Simulation summary

r²SCAN+rVV10 gives Al$_{2}$MgNaSbTe$_{3}$ (#8) a calculated band gap of 1.78 eV.
DFT-PBEsol gives intermetallic NbPd$_3$ (P6$_3$/mmc) a formation energy of -0.45 eV per atom.
r²SCAN+rVV10 predicts that WZ aluminum arsenide has a net magnetic moment μ of 0.00 μB/atom.
DFT-r2SCAN gives Li2Sc2Hf5N8 (P-3m1) an atomic volume of 11.0 Å³ per atom.
DFT-r2SCAN gives MoGeSi (Pnma) a formation energy of -0.26 eV per atom.
DFT-r2SCAN gives TaW$_2$Co$_2$NiB$_3$ (P2$_1$/c) a compression modulus of 333 GPa.
DFT-r2SCAN predicts that the (061) surface plane of yttrium technetium silicide YTcSi$_2$ (Cmcm) has a specific surface energy of 1.43 J/m2.
DFT-r2SCAN gives Co3Ni2Pt (C2) an atomic volume of 11.6 Å³ per atom.